SrNi2Ga2 [P4/nmm]
functional: r2SCAN
volume-normalized absorption cross section of a small nanosphere in water (400–700 nm): 26 μm²/μm³
volume-normalized absorption cross section of a small nanosphere in water (700–1350 nm): 4.9 μm²/μm³

monoclinic C15H15BrO3 [P21, monoclinic]
functional: r2SCAN+rVV10 shifted to the HSE06 gap
direct absorption onset at α = 1 μm⁻¹: 4.23 eV
computed absorption onset relative to the band gap: 0.02 eV
direct absorption onset at α = 10 μm⁻¹: 4.72 eV
absorption coefficient at 589 nm from direct transitions: 0.00 per μm
ideal solar cell efficiency for a 0.5 μm thick absorber with direct absorption only: 0.0 %

tetragonal AgPd3Y2Si4 [P-4m2, tetragonal]
functional: r2SCAN
Re(ε) at 633 nm: -1.3
optical dielectric constant (imaginary part, 633 nm): 13

Sr8Sb5S [I-4]
functional: r2SCAN+rVV10
elastic tensor component C11: 76.1 GPa
elastic tensor component C12: 18.6 GPa
elastic tensor component C13: 15.9 GPa
elastic tensor component C33: 65.5 GPa
elastic tensor component C44: 11.7 GPa
elastic tensor component C66: 18.0 GPa

monoclinic GaZn4Ag [C2/m, monoclinic]
functional: r2SCAN
energy width ΔE of the hyperbolic window: 0.00 eV
average interband ε₂ between 800 and 2500 nm: 48

triclinic C13H13AgN4O4S [P-1, triclinic]
functional: r2SCAN+rVV10
average net Bader charge per Ag atom: 0.61 e
average net Bader charge per C atom: 0.27 e
average net Bader charge per O atom: -0.75 e
average net Bader charge per N atom: -0.77 e
average net Bader charge per H atom: 0.14 e
average net Bader charge per S atom: 0.08 e

triclinic C10H16BrN2O2S4Sb [P-1, triclinic]
functional: r2SCAN+rVV10
S 3p orbital occupancy per atom: 4.2
S 3p-band center vs. VBM (occupied states): -2.19 eV
Br 4p orbital occupancy per atom: 5.6
Br 4p-band center vs. VBM (occupied states): -0.95 eV

monoclinic IrGaMnO6 [C2/c, monoclinic]
functional: r2SCAN+U
total magnetic moment per atom: 0.00 μB/atom